At the SG4 level, LiCuTe [F-43m] shows a bulk modulus of 54 GPa.
At the LDA level, NaPdO6Br [P312] shows a bulk modulus of 76 GPa.
According to PBEsol, RuPtAgAl3 [Amm2] has a bulk modulus of 155 GPa.
At the MACE-MPA-0 (machine-learned potential) level, ordered La3As0.5P1.5 [Cm] shows a bulk modulus of 38 GPa.
According to N12, ordered BeSiP1.5As0.5 [C2] has a bulk modulus of 105 GPa.
According to SevenNet-l3i5+D3(BJ) (machine-learned potential), ScAl2CNO [R-3m] has a bulk modulus of 180 GPa.
According to HSE06, RbHI2 [I4/mcm] has a bulk modulus of 8 GPa.
At the PBEsol level, ordered Sr0.5Ca0.5HgSn [P3m1] shows a bulk modulus of 47 GPa.